{"formula": "m-zirconium dioxide", "case": "chlorine substituting for oxygen (Cl(O)), 3-fold Zr-coordinated O site, mean distance 2.09 Å, total magnetic moment 1 μB for q = 0 and 0 μB for q = -1", "xc": "DD-r2SCAN", "generalized coordinate change ΔQ, charge states 0/-1 [amu^½ Å]": 1.38, "largest shift in atomic position between the relaxed 0 and -1 charge states [Å]": 0.13}
{"formula": "4H-silicon carbide", "case": "titanium-vacancy pair (Ti(Si)–Vac(Si)), first defect on the hexagonal (h) and second on the cubic (k) Si site, net magnetic moment 3 μB when the charge is -1 and 2 μB when it is -2", "xc": "HISS", "remark": "the same atoms are lower as another defect; the spin is unsure", "generalized coordinate change ΔQ, charge states -1/-2 [amu^½ Å]": 1.13, "largest shift in atomic position between the relaxed -1 and -2 charge states [Å]": 0.11}
{"formula": "alpha-aluminum oxide", "sg": "R3̄c, No. 167", "case": "interstitial nickel (Niᵢ), net spin moment: 2 μB for charge +2, 1 μB for charge +1", "xc": "DD-r2SCAN", "generalized coordinate change ΔQ, charge states +2/+1 [amu^½ Å]": 1.35, "largest shift in atomic position between the relaxed +2 and +1 charge states [Å]": 0.12}
{"formula": "monoclinic hafnia", "sg": "P2₁/c, No. 14", "case": "tin-lithium pair (Sn(Hf)–Liᵢ), net spin moment: 0 μB for charge +1, 1 μB for charge 0", "xc": "hybrid DFT (HSE06)", "remark": "one charge is never the lowest (negative U)", "generalized coordinate change ΔQ, charge states +1/0 [amu^½ Å]": 2.29, "largest shift in atomic position between the relaxed +1 and 0 charge states [Å]": 0.25}